DFT results

Ge7SSe2Te4 (space group Cm), neutral Se-on-Te antisite (site 3 of 4), 42-atom cell, from the pure elements by HSE (remark: doubtful: it includes the strain energy of another functional's geometry) => E_f -0.20 eV
PtCu6Zn (space group P4/mmm), neutral vacant Cu site (VCu) (site 2 of 2), 32 atoms per supercell, pure elements as reference by HSE (remark: doubtful: it includes the strain energy of another functional's geometry) => E_f 1.01 eV
Ir3Ni5Si8 (space group Cm), neutral vacant Si site (VSi) (site 5 of 6), 32 atoms per supercell, pure elements as reference by HSE (remark: doubtful: it includes the strain energy of another functional's geometry) => E_f 3.01 eV
InGa7P8 (space group Amm2), neutral vacant Ga site (VGa) (site 3 of 4), 32 atoms per supercell, pure elements as reference by rSCAN (remark: doubtful: it includes the strain energy of another functional's geometry) => E_f 4.68 eV
Mg2IrInO6 (space group R3), neutral In-on-Ir antisite defect (InIr), 40 atoms per supercell, pure elements as reference by GGA-PBEsol (remark: not the ground state) => E_f -1.53 eV
Mg3Pb4Se7 (space group C2/m), neutral H interstitial, 42-atom cell, from the pure elements by rev-vdW-DF2 (remark: doubtful: it includes the strain energy of another functional's geometry) => E_f 1.67 eV
In3GaAl2P6 (space group Pm), neutral P vacancy (site 6 of 6), 24-atom cell, from the pure elements by HSE (remark: doubtful: it includes the strain energy of another functional's geometry) => E_f 3.96 eV
SrAuBi (space group F-43m), neutral Bi-on-Au antisite defect (BiAu), 24 atoms per supercell, pure elements as reference by r²SCAN => E_f 2.22 eV
FePtPdNi (space group Amm2), neutral Pt-on-Ni antisite (site 1 of 2), 32-atom cell, from the pure elements by BEEF-vdW (remark: doubtful: it includes the strain energy of another functional's geometry) => E_f 0.14 eV
ZrReSe4 (space group P-1), neutral vacant Re site (VRe), 36 atoms per supercell, pure elements as reference by rVV10 => E_f 2.21 eV
Ti2Cl3Br3 (space group P-62m), neutral vacant Br site (VBr), 24 atoms per supercell, pure elements as reference by r2SCAN+D3(BJ) => E_f 3.28 eV
Sc2Pt8As (space group P4/mmm), neutral vacant Pt site (VPt) (site 3 of 3), 33 atoms per supercell, pure elements as reference by r²SCAN => E_f 1.20 eV
WCl4 (space group C2/m), neutral vacant W site (VW), Cl-rich limit, 40-atom supercell by r²SCAN (remark: doubtful: it includes the strain energy of another functional's geometry) => E_f -0.81 eV
Sr2PtH4 (space group I4/mmm), neutral H vacancy (12-fold site), 35-atom cell, from the pure elements by r²SCAN => E_f 0.43 eV
Cd5Zn2Te7 (space group R3m), neutral Te interstitial, 42-atom cell, from the pure elements by r²SCAN => E_f 1.55 eV
TaSiTe (space group P4/nmm), neutral Si-on-Te antisite defect (SiTe), 24 atoms per supercell, pure elements as reference by HSE (remark: doubtful: it includes the strain energy of another functional's geometry) => E_f 1.43 eV
RuRhPtAl3 (space group Amm2), neutral vacant Al site (VAl) (next to 6 Al, 2 Pt, 2 Rh and 4 Ru), 24 atoms per supercell, pure elements as reference by r²SCAN => E_f 3.20 eV
Y4Rh3Bi8 (space group P-4m2), neutral Y-on-Bi antisite defect (YBi) (site 2 of 4), 30 atoms per supercell, pure elements as reference by SevenNet-0 (machine-learned potential) => E_f -0.93 eV
In8PAs7 (space group Pm), neutral P-on-As antisite defect (PAs) (site 2 of 7), 32 atoms per supercell, pure elements as reference by TPSS (remark: doubtful: it includes the strain energy of another functional's geometry) => E_f -0.01 eV
Ti3Ru2 (space group P4/mmm), neutral Ti-on-Ru antisite defect (TiRu) (site 2 of 2), Ru-rich limit, 40-atom supercell by r2SCAN+SOC (remark: doubtful: it includes the strain energy of another functional's geometry) => E_f 3.31 eV
Ta2V3Ni (space group R-3m), neutral vacant Ta site (Va_Ta), 24 atoms per supercell, pure elements as reference by GGA-PBEsol => E_f 4.39 eV
Hf2CuAs4 (space group P-4m2), neutral vacant Cu site (VCu), 28 atoms per supercell, pure elements as reference by HSE (remark: doubtful: it includes the strain energy of another functional's geometry) => E_f 0.62 eV
RuIr3O8 (space group Immm), neutral vacant O site (VO) (site 1 of 3), 24 atoms per supercell, pure elements as reference by r²SCAN => E_f 3.79 eV
CrHfCN (space group P3m1), neutral Hf-on-Cr antisite defect (HfCr) (site 1 of 3), 48 atoms per supercell, pure elements as reference by r2SCAN+rVV10 (remark: doubtful: it includes the strain energy of another functional's geometry) => E_f -2.31 eV